compound, case, theory, remark, O 1s XPS binding energy referred to the vacuum level of the surface before adsorption and calibrated to a single measured peak [eV], O 1s relative binding energy (substrate line set to zero) [eV], initial-state contribution to the O 1s core-level shift relative to the substrate peak [eV], final-state contribution to the O 1s core-level shift relative to the substrate peak [eV]
amorphous SiO2 with 4.1 Si-CH3 per nm², "O atom (in a molecule with no bond to the surface; bonded to H and C; donating an H bond to O) of intact adsorbed CF3COOH, coverage 0.69 per nm²", r2SCAN ΔSCF on r2SCAN+rVV10 geometries, "its lab check passed, but had no case like this; one small patch, and a learned potential made the glass", 539.24, 1.91, 1.45, 0.46